Within SOGGA, NiAuSn₄ (P4/mmm) is found to have a DOS near EF (about ±0.4 eV) of 0.460 states/eV per atom.
Within r²SCAN+SOC, La₃Y₃InGa₂Ge₃ (C2) is found to have a DOS near EF (about ±0.4 eV) of 0.672 states/eV per atom and an alloy formation enthalpy from the Amm2 parent compounds LaYGaGe and LaYInGe of 5.407 meV/atom.